DFT results

PET-MAD-S 1.6 (machine-learned potential) predicts that the (11-20) face of FrKI<sub>2</sub> (R-3m, rhombohedral) (13.0-Å-thick slab) has a specific surface energy of 0.18 J m-2.